Simulation summary

Task: estimate the TASK result for an O vacancy with added SH near the interface of amorphous Al2O3 on amorphous InGaZnO4 (0.6 Å into the amorphous Al2O3 from interface 1) (remark: one site in one model; a metastable level in HSE06; the glass itself may hold the carrier; the passivant doesn't stay bonded at the defect; the defect moves or rebonds away from this site; includes a wider rearrangement of the stack; an unsure charge correction; its depth differs with its charge; the same calculation in HSE06 missed its lab check).
Answer: transition level above valence band of amorphous InGaZnO4 (+5/+4) 0.44 eV

Q: What does r2SCAN meta-GGA give for C substituting for O together with added F near the amorphous SiO₂/amorphous InGaZnO₄ interface (structural model 2) (1.9 Å into the a-InGaZnO₄ from interface 1) (remark: one site in one model; one charge is only metastable; the glass itself may hold the carrier; includes a wider rearrangement of the stack; its depth differs with its charge; the same calculation in HSE06 missed its lab check)?
A: The transition level above valence band of amorphous InGaZnO4 (+3/+2) is 2.31 eV.